| formula | case | method | V/N_cation at the transition state [Å^3] | calculated energy band gap (at the transition state) [eV] |
|---|---|---|---|---|
| polar orthorhombic (Pca21) ZrO2 with Mg on 6.25% of the cation sites and compensating vacancies on 3.12% of the O sites | (111)-oriented film at 0% biaxial strain, single Zr30Mg2O62 special quasirandom structure, lowest unconstrained polarization-switching path found for 32 formula units | r²SCAN+rVV10 | 33.88 | 4.34 |